[HSE06] PtCu5Ni in P1 (remark: doubtful: it includes the strain energy of another functional's geometry): excess enthalpy over a mechanical mixture of R-3 PtNi₆ and R-3 PtCu₆ = 62.38 meV/atom